Simulation summary

According to r²SCAN+rVV10 with independent particles and HSE06's gap, at 589 nm, GeS2 in Ibam has a birefringence at 589 nm, if that lies below the direct gap of 0.306 and a refractive index at 589 nm, if that lies below the direct gap of 2.28.
At the r²SCAN with independent particles and HSE06's gap, at 589 nm level, Ca4AsCl5 in Cmmm shows a birefringence at 589 nm, if that lies below the direct gap of 0.030 and a refractive index at 589 nm, if that lies below the direct gap of 1.98.
At the r²SCAN with independent particles and HSE06's gap, at 589 nm level, TiMgCa3N4 in P-1, no. 2 shows a birefringence at 589 nm, if that lies below the direct gap of 0.092 and a refractive index at 589 nm, if that lies below the direct gap of 2.50.
At the r²SCAN+rVV10 with independent particles and HSE06's gap, at 589 nm level, Li2Ge3ON4 in Pca21, no. 29 shows a birefringence at 589 nm, if that lies below the direct gap of 0.025 and a refractive index at 589 nm, if that lies below the direct gap of 2.08.
According to r²SCAN with independent particles and HSE06's gap, at 589 nm, KYTe2O6 in Pnma, no. 62 has a birefringence at 589 nm, if that lies below the direct gap of 0.109 and a refractive index at 589 nm, if that lies below the direct gap of 1.90.
At the r²SCAN+rVV10 with independent particles and HSE06's gap, at 589 nm level, Cd3Zn2P2O8 in P21/c, no. 14 shows a birefringence at 589 nm, if that lies below the direct gap of 0.976 and a refractive index at 589 nm, if that lies below the direct gap of 2.52.
According to r²SCAN+rVV10 with independent particles and HSE06's gap, at 589 nm, ZrCu2Br6 in P-3, no. 147 has a birefringence at 589 nm, if that lies below the direct gap of 0.339 and a refractive index at 589 nm, if that lies below the direct gap of 2.43.
According to r²SCAN+rVV10 with independent particles and HSE06's gap, at 589 nm, InSbO4 (indium antimonate) in I41md, no. 109 has a birefringence at 589 nm, if that lies below the direct gap of 0.065 and a refractive index at 589 nm, if that lies below the direct gap of 2.03.
At the r²SCAN+rVV10 with independent particles and HSE06's gap, at 589 nm level, Al2GaAsSe3 in Pmm2, no. 25 shows a birefringence at 589 nm, if that lies below the direct gap of 0.009 and a refractive index at 589 nm, if that lies below the direct gap of 2.75.
At the r²SCAN with independent particles and HSE06's gap, at 589 nm level, BaGeN2 in Cmce, no. 64 shows a birefringence at 589 nm, if that lies below the direct gap of 0.021 and a refractive index at 589 nm, if that lies below the direct gap of 2.33.
According to r²SCAN with independent particles and HSE06's gap, at 589 nm, antifluorite K2O in Fm-3m has a birefringence at 589 nm, if that lies below the direct gap of 0.000 and a refractive index at 589 nm, if that lies below the direct gap of 1.75.
According to r²SCAN with independent particles and HSE06's gap, at 589 nm, Ba3Ti3O12B2 in P31m, no. 157 has a birefringence at 589 nm, if that lies below the direct gap of 0.102 and a refractive index at 589 nm, if that lies below the direct gap of 2.06.
At the r²SCAN with independent particles and HSE06's gap, at 589 nm level, HfSb2O6 in P3, no. 143 shows a birefringence at 589 nm, if that lies below the direct gap of 0.078 and a refractive index at 589 nm, if that lies below the direct gap of 2.22.
At the r²SCAN+rVV10 with independent particles and HSE06's gap, at 589 nm level, Ta2Hg3O2F8 in P21/c, no. 14 shows a birefringence at 589 nm, if that lies below the direct gap of 0.813 and a refractive index at 589 nm, if that lies below the direct gap of 2.16.
At the r²SCAN with independent particles and HSE06's gap, at 589 nm level, Ag2ZnP2O7 (silver zinc pyrophosphate) in P42/mnm, no. 136 shows a birefringence at 589 nm, if that lies below the direct gap of 0.013 and a refractive index at 589 nm, if that lies below the direct gap of 1.73.
According to r²SCAN with independent particles and HSE06's gap, at 589 nm, Hg6PF9Te4 in P3m1, no. 156 has a birefringence at 589 nm, if that lies below the direct gap of 0.012 and a refractive index at 589 nm, if that lies below the direct gap of 2.45.
At the r²SCAN+rVV10 with independent particles and HSE06's gap, at 589 nm level, Ba2OTe in P4/nmm, no. 129 shows a birefringence at 589 nm, if that lies below the direct gap of 0.090 and a refractive index at 589 nm, if that lies below the direct gap of 2.34.
At the r²SCAN with independent particles and HSE06's gap, at 589 nm level, MoCaBa3O7 in P21, no. 4 shows a birefringence at 589 nm, if that lies below the direct gap of 0.026 and a refractive index at 589 nm, if that lies below the direct gap of 2.15.
According to r²SCAN+rVV10 with independent particles and HSE06's gap, at 589 nm, Hg2TaOF4 in P-1 has a birefringence at 589 nm, if that lies below the direct gap of 2.270 and a refractive index at 589 nm, if that lies below the direct gap of 2.92.
According to r²SCAN+rVV10 with independent particles and HSE06's gap, at 589 nm, hexagonal InGaO3 in P63/mmc has a birefringence at 589 nm, if that lies below the direct gap of 0.016 and a refractive index at 589 nm, if that lies below the direct gap of 1.98.
According to r²SCAN with independent particles and HSE06's gap, at 589 nm, Sr2ZrTiO6 in P4/mmm has a birefringence at 589 nm, if that lies below the direct gap of 0.013 and a refractive index at 589 nm, if that lies below the direct gap of 2.14.
At the r²SCAN with independent particles and HSE06's gap, at 589 nm level, Hg3BO3 in R-3, no. 148 shows a birefringence at 589 nm, if that lies below the direct gap of 0.408 and a refractive index at 589 nm, if that lies below the direct gap of 2.64.
At the r²SCAN with independent particles and HSE06's gap, at 589 nm level, Ba2HfSnO6 in Fm-3m shows a birefringence at 589 nm, if that lies below the direct gap of 0.000 and a refractive index at 589 nm, if that lies below the direct gap of 2.02.
According to r²SCAN+rVV10 with independent particles and HSE06's gap, at 589 nm, BaLiBS3 in P21/c, no. 14 has a birefringence at 589 nm, if that lies below the direct gap of 0.251 and a refractive index at 589 nm, if that lies below the direct gap of 2.23.